Compound & Space group & System & Functional & Remark & Result & lab value \\
\hline
a single Rh adatom at a B step (with a triangular microfacet), with In in every second site of its edge, of Rh(111) & - & - & RPBE & the same calculation in r2SCAN+rVV10 missed its lab check on metal adatoms; the adatom is metastable, as it's lower once it enters or rearranges the surface; the added element's arrangement is assumed & adsorption energy at the step foot, relative to the free atom (negative = bound) -4.359 eV & - \\
amorphous indium gallium zinc oxide with an atomic ratio of In:Ga:Zn = 1:3:2 & - & O vacancy holding one H (charge 0; as H on metal; the missing O was bonded to 1 In and 3 Ga; nearest metals Ga at 1.7 Å, In at 2.2 Å, Ga at 2.3 Å, Ga at 2.4 Å and Ga at 3.0 Å) & DFT-r2SCAN & not checked against measurements; a learned potential made the glass; this form is never the stable one in HSE06 & standard deviation of the full EPR spectrum due to In, Ga and H hyperfine splittings 173.4 mT; rms width of the whole ESR spectrum from In, Ga and H hyperfine coupling with the dominant nucleus omitted 62.7 mT; fractional spin participation ratio in a supercell of approximately 170 atoms 0.048 & - \\
a free-standing (211) film of 2 cation layers cut from antipolar orthorhombic (Pbca) ZrO2 & - & indexed on a 10.1 × 5.3 × 5.1 Å cell, bare & r2SCAN+rVV10 & not checked against measurements & E(parent bulk) − E(monoclinic P21/c bulk) 21.0 meV per cation & - \\
3-atom Mn cluster on TiN(111) capped by 1 ML NH occupying the N sites of the following layer & - & unreacted adsorbed state & RPBE & the same calculation in r2SCAN+rVV10 missed its lab check; rests on an intact structure that is metastable against reacting with the surface; its magnetic state differs between methods; an idealized termination & energy of the heaped or upright form less the flat-lying form -0.03 eV & - \\
Mo(110), with half a layer of O in threefold hollows (2×1) & - & C atom (bonded to 2 H and 2 C; C-C 1.52 Å; one of 3 alike) of intact adsorbed HexSH, coverage 0.89 per nm² & PBEsol ΔSCF on r2SCAN+rVV10 geometries & its lab check passed, but had no case like this; at best metastable, as a reacted form is lower; the hole is probably overscreened in this small cell & C 1s XPS peak position on a Fermi-referenced binding-energy scale calibrated with one measured line 284.55 eV & - \\
aqueous wet-etch step in which two HF together break the Si-Ge bond of the SiGe model SiH$_2$(GeH$_3$)-GeH$_3$ & - & extra explicit H2O: 3, etchant: 1 mol/L, preassociated, pathway: direct, no adduct & B3LYP-D4/C-PCM & this method missed its lab check; ωB97M-V's barriers for Ge and SiGe are far above those from measured etch rates & Gibbs free energy at 25 °C of the upper point relative to the lower point (points taken from the ωB97M-V barrier) 123.2 kJ mol⁻¹ & - \\
TiAlN$_2$ & No. 141 & one H atom captured by the N monovacancy, H next to 3 Ti and 3 Al, including the vacancy's formation, H taken from H2 gas, removed N referred to the pure element & RPBE on rescaled r2SCAN geometries & not checked against measurements & solution energy without ZPE correction 3.27 eV; energy of dissolution (r2SCAN ZPVE included) 3.30 eV & - \\
gas-phase reaction Al(CH3CH(CH2)CH3)F2 → Al(CH3CHCH2)F2 + CH3 & - & - & r2SCAN-D4//PBE0-D3(BJ) & not checked against measurements & heat of reaction, ΔH, at 298 K 297.9 kJ mol⁻¹ & - \\
dehydrated a-SiO$_2$ (strained, exposed Si sites, 1.4 free OH nm⁻²) & - & O atom (in C5H13AlO; bonded to C and Al, and to Si of the surface) of reacted AlMe2(OiPr) (inserted into a surface Si-O bond), surface coverage 0.69 nm⁻² & PBEsol ΔSCF on r2SCAN+rVV10 geometries & not checked against measurements; one small patch, and a learned potential made the glass; the surface is metastable, as it has a lower form; other products may be lower & ΔBE(O 1s) vs. O bonded to C and Al in AlMe2(OiPr)(g) 2.31 eV & - \\
monoclinic gallia & - & $\mathrm{Mn_{Ga}}$, defect charge +1, S = 3/2, Ga position (6 × O, d$_{avg}$ = 2.00 Å), ~Cs point symmetry & DFT-HSE06 & - & total spin population on the Ga atoms 0.03 electrons; total spin population on the Mn atoms 2.99 electrons; total spin population on the O atoms -0.02 electrons & - \\
amorphous In-Ga-Zn oxide (In:Ga:Zn = 2:2:1) & - & In atom (neighbours O at 2.07, 2.11, 2.11, 2.22 and 2.22 Å; nearest metal Ga at 3.27 Å; 2.59 Å from the defect) at interstitial H (charge +1; as a hydroxyl; nearest metals In at 2.6 Å, In at 2.8 Å, In at 2.9 Å, In at 3.0 Å and Ga at 3.1 Å) & LAK on r2SCAN geometries & such values missed their lab check, which had only other elements; a learned potential made the glass; the sign means little, as η is near 1 & ¹¹⁵In nuclear quadrupole coupling constant (C_Q) 181 MHz; asymmetry parameter of the nuclear quadrupole interaction 0.98 & - \\
Ga DB (As_2O back-bonded) near Al$_2$O$_3$/GaAs(001) with Ga termination & - & 0.8 Å into the GaAs from interface 1, the upper cation-terminated (001) face of GaAs against Al2O3, total charge 0, reaction: Ga• + HF → Ga-F + H & HISS & one path at one site in one model; the released atom ends up bonded, not free; an end point may not be fully relaxed; not checked against measurements & energy of the initial state with respect to the neutral dangling bond plus free HF 0.07 eV; transition-state energy relative to the isolated neutral dangling bond and gas-phase HF 0.11 eV; final-state energy on the reaction path, measured from the unreacted neutral dangling bond and isolated HF -1.03 eV; reaction energy for infinitely separated reactants and products 0.02 eV & - \\
normal Zr-O bond near the interface of a-ZrO$_2$ on a-SiO$_2$ & - & 2.1 Å into the amorphous ZrO2 from interface 1, total charge 0, reaction: Zr-O + H2O → Zr-OH + H-O & HISS & one path at one site in one model; the bonds that change differ from those named; an end point may not be fully relaxed; may include a change elsewhere in the stack; more than one step, with one saddle converged; not checked against measurements & E$_a$,fwd 2.10 eV & - \\
dissociative electron ionisation of an isolated PI$_3$ molecule giving neutral PI$_2$, I⁺ and 2 outgoing electrons & - & - & PBE0-D3(BJ)//ωB97X-D3(BJ) & not checked against measurements & 0 K thermochemical limit for the reaction 12.25 eV & - \\
*CH$_3$CH(CH$_3$)OH → *CH$_3$CH(CH$_3$)O + *H over Ir(111) & - & - & RPBE//rev-vdW-DF2 & not checked against measurements & surface reaction energy ΔE, each adsorbate in its own cell 0.33 eV & - \\
H/Si(100)-(2×1) with H-Si-Si-H dimers & - & etch step (*Si)2(*SiH)SiH + HCl(g) → (*Si)2SiHCl + *SiH2 (HCl breaking the Si-Si dimer bond; doped with As; As in place of a subsurface Si, two bonds from the site), simulation cell of 1.18 nm² & HSE06-D3(BJ)//r2SCAN+rVV10 & its k-points omit Γ, so the gap may be too wide & calculated electronic band gap of the thin slab in the transition structure, with surface states included 1.15 eV & - \\
gas-phase dissociative ionization e⁻ + V(O)Me2 → VMe2⁺ (rearranged) + O + 2 e⁻ & - & - & PBE0-D3(BJ)//ωB97X-D3(BJ) & not checked against measurements & 0 K thermochemical limit for the reaction 12.65 eV & - \\
gas-phase reaction GeMe3(CF3) → GeMe3 + CF3 & - & - & ωB97M(2)//PBE0-D3(BJ) & - & ΔH$_{diss}$(298 K) of the bond 350.8 kJ mol⁻¹ & - \\
titanium trialuminide & No. 139 & interstitial N diffusion & r2SCAN+rVV10 on rescaled r2SCAN geometries & not checked against measurements & migration energy for three-dimensional diffusion excluding zero-point energy 1.79 eV; migration energy E$_m$ for three-dimensional diffusion including r2SCAN ZPE 1.77 eV & - \\
amorphous indium gallium zinc oxide with an atomic ratio of In:Ga:Zn = 5:1:6 & - & O atom (bonded to 2 In and 1 Zn; to 2 In and 2 Zn without the defect; 2.84 Å from the defect) at interstitial H (charge -1; as H on metal; nearest metals Zn at 1.7 Å, Zn at 1.8 Å, Zn at 2.7 Å, Zn at 3.1 Å and Zn at 3.2 Å) & LAK on r2SCAN geometries & such values missed their lab check; a learned potential made the glass; usually not the lowest form at this charge; the sign means little, as η is near 1 & oxygen-17 quadrupolar coupling C_Q 3.39 MHz & - \\
Bi on S's site in free-standing monolayer 1T-HfS2 & - & - & dielectric-dependent range-separated hybrid r2SCAN & a further charge may be stable & stable charge state at midgap Fermi level 1 e; highest stable charge state 2 e; most negative thermodynamically stable charge -1 e & - \\
Ti-substituted Pca2₁ HfO$_2$, 18.8% of cation sites & - & stress-free, one Hf$_{26}$Ti$_6$O$_{64}$ SQS, monodomain, 1 = long axis, 3 = polarization direction with fluorite as the nonpolar reference & DFT (LDA) & not checked against measurements; functionals disagree widely & e$_{33}$ -1.62 C/m2 & - \\
capacitor at V = 0 (film: wurtzite GaN (0001), both electrodes: HfN (111) with N termination) & - & MFM stack with abrupt interfaces, single-domain FE of 8 cation layers, rock-salt-phase HfN strained to the FE lattice & LDA on r2SCAN+rVV10 geometries & not checked against measurements; an electrode reconstructed; sensitive to the k-mesh; a band edge is near the Fermi level in r2SCAN+rVV10, so carriers may spill into the film & electric field in the film perpendicular to the interfaces (positive in the polarisation direction) 1.8 MV/cm & - \\
reaction NiCp(NO)(g) + 2/3 Si3H8(g) → NiSi2(s) + 2 C2H2(g) + CO(g) + 5/3 H2(g) + NH3(g) & - & - & r2SCAN+rVV10//rev-vdW-DF2 & this method missed its lab check, putting depositions too far uphill & reaction energy (electronic) 0.94 eV; Gibbs free energy of reaction at 200 °C and 1 bar partial pressure of each gas -1.80 eV; Gibbs free energy of reaction at 300 °C and 1 bar partial pressure of each gas -2.34 eV; Gibbs free energy of reaction at 400 °C and 1 bar partial pressure of each gas -2.88 eV & - \\
[MoO$_2$(H$_2$O)$_4$]²⁺ in aqueous solution & - & six-coordinate octahedral, total spin 0 & ωB97M-V/SMD//B3LYP-D4 with 12 explicit outer waters & - & avg. total IAO charge on outer H₂O 0.85 e & - \\
Mg-Si co-doped wurtzite Al$_{0.75}$Sc$_{0.25}$N with 2.08% Mg and 2.08% Si on the cation sites & - & zero stress, one Al$_{34}$Sc$_{12}$SiMgN$_{48}$ special quasirandom structure (SQS) & DFT-HSE06 & - & √(C$_{33}$^D/ρ) 9.39 km/s & - \\
Pt$_5$Al$_3$ & No. 55 & r²SCAN geometry, c < a < b setting & LAK & - & areal ballistic conductance for transport normal to the (111) plane 0.350 ×10¹⁵ S/m² & - \\
bixbyite yttrium(III) oxide & - & $\mathrm{H_{i}}$-$\mathrm{Al_{Y}}$ pair, charge +1, C1 symmetry, local vibrational mode: the highest of 6, mainly a stretch of O-H & DFT-r2SCAN & the structure may be metastable in r2SCAN; rough, as the stretch pulls hard on its neighbours & harmonic frequency shift on replacing the defect's hydrogen with deuterium -889.9 cm⁻¹; H/D wavenumber ratio in the harmonic approximation on deuteration of the defect 1.371; ¹⁶O → ¹⁸O isotope shift of the harmonic frequency for an O atom 0.98 Å from the defect H atom -11.6 cm⁻¹ & - \\
one added water molecule (whole or as two hydroxyls) in amorphous In-Zn oxide (In:Zn = 1:1) & - & at a site beside a void where it rests at charge 0 as two hydroxyls, with O bonded to Zn at 1.99 Å, Zn at 2.12 Å, Zn at 2.47 Å, and O bonded to Zn at 2.02 Å, In at 2.22 Å, Zn at 2.36 Å, Fermi level at the conduction band minimum, against water vapour & DFT-HSE06 & a learned potential made the glass; not checked against measurements, and a related check on crystals missed; without dispersion; one site in one model & charged-state formation energy (q = 0) -0.58 eV & - \\
the gas-phase dissociative ionization e⁻ + OsOF2 → OsF2⁺ + O + 2 e⁻ & - & - & r2SCAN-D4//ωB97X-D3(BJ) & not checked against measurements & 0 K thermochemical limit for the reaction 15.64 eV & - \\
SiF$_2$ adsorbate on a fluorinated m-HfO$_2$($\bar{1}$11) slab, 18.3 F atoms/nm² & - & molecular adsorption, coverage 0.76 nm⁻² & r2SCAN+rVV10 & not checked against measurements; the surface is metastable, as it has a lower form; a bond of the surface opens & adsorption energy E$_{ads}$ (negative = exothermic) -0.97 eV & - \\
hexagonal indium(III) nitride & - & $\mathrm{Mg_{In}}$ & DFT-HSE06 & an unsure finite-size correction; may be too deep; this method missed its lab check & (1-/0) level relative to the valence band maximum 0.14 eV; (1-/0) level's depth below the conduction band minimum 0.54 eV & InN (P63mc): defect level above the valence band 61 meV (for Mg, acceptor, approximate, low temperature, partially carrier-compensated layers, photoluminescence) \\